surface decomposition of CH₂C(O)CHCCH* to CH₂C(O)CHCC* + H* on the Al termination of NiAl(100) was studied in rev-vdW-DF2 (remark: this method missed its lab check), where its intrinsic activation energy of the surface step, from the adsorbed reactant equals 1.32 eV.
the reaction Ni(tmeda)Cl2* → NiCl2* + tmeda* on Ni/Si-terminated NiSi(010) (axes b < a < c) (tmeda: tetramethylethylenediamine) was studied in RPBE//rev-vdW-DF2 (remark: the surface itself rearranges; may be bound too weakly, as this method favours another spin; it probably has a faster way to split; may include a sideways shift of the top layer, which this method favours; further bonds break past the saddle), where its intrinsic activation energy of the surface step, from the adsorbed reactant equals 0.13 eV.
Within hybrid DFT (HSE06), La on Hf's site next to Ta on Hf's site in monoclinic HfO2 in P21/c (charge -1, spin 1/2, about C1 symmetry, nucleus: O with 3 Hf at 2.07 to 2.34 Å, 1 Ta at 2.25 Å and 1 O at 2.38 Å, 2.25 Å from the atom with the most spin) is found to have a ¹⁷O A-tensor eigenvalue of smallest magnitude of 2.64 MHz, a principal component of A(¹⁷O) with the second-largest magnitude of 4.78 MHz, a principal component of A(¹⁷O) with the largest absolute value of -6.87 MHz and an A_iso^core(¹⁷O) of 1.22 MHz.
Within rev-vdW-DF2, the reaction Pt(CH3)2(cod)* + O* → Pt(cyclo[CH2CH2CHCHCH2CHCHCH])(CH3)2* + OH* on Pt(111) (cod: 1,5-cyclooctadiene) (remark: this method puts whole depositions too far uphill; an adsorbate's ring lies on the surface, and has nearly left its metal) is found to have a surface reaction energy ΔE, each adsorbate in its own cell of -0.44 eV.
gaseous BeCl (name: beryllium monochloride) was studied in binary-encounter-Bethe (BEB) theory on G0W0 levels//ωB97X-D3(BJ) (remark: this method missed its lab check), where its peak electron-impact total ionization cross section (TICS) equals 5.57 Å².
the protonolysis reaction SiF₄(g) + HN(CH₃)₂(g) → SiF₃N(CH₃)₂(g) + HF(g) was studied in PBE0-D3(BJ)//ωB97X-D3(BJ), where its ΔH of reaction at 298 K equals 59.7 kJ/mol.
An O atom (of a hydroxyl; neighbours In at 2.12 Å (which has 6 O), In at 2.14 Å (6 O); H at 0.978 Å; 0.98 Å from the defect) at interstitial H (charge +1; as a hydroxyl; nearest metals Zn at 2.3 Å, In at 2.5 Å, In at 2.6 Å, In at 2.8 Å and In at 2.9 Å) in a-InZnO (In:Zn = 1:2) was studied in HSE06 ΔSCF on r2SCAN geometries (remark: a learned potential made the glass; without the cell's charged background, about 0.2 eV higher per unit of positive charge), where its O 1s core-level binding energy shift relative to the O average in the defect-free film equals 0.94 eV.
Within hybrid DFT (HSE06), the beryllium–beryllium complex (Be_C–Be_C) in cubic diamond (C) (charge +1, spin 1/2, about Cs symmetry, nucleus: Be with 3 C at 1.80 to 1.86 Å and 1 Be at 1.84 Å, part of the defect, 1.8 Å from the atom with the most spin) is found to have an isotropic hyperfine coupling constant for ⁹Be of 7.90 MHz, a ⁹Be dipolar HFC constant A_dip (A∥ = A_iso + 2A_dip) of -1.96 MHz, a quadrupole interaction constant eQV_zz/h for ⁹Be of 0.31 MHz, an EFG asymmetry (V_xx − V_yy)/V_zz of 0.49, an atomic spin population (Voronoi partitioning) of 0.080 electrons and a PAW-sphere s spin population of the atom of -0.005 electrons.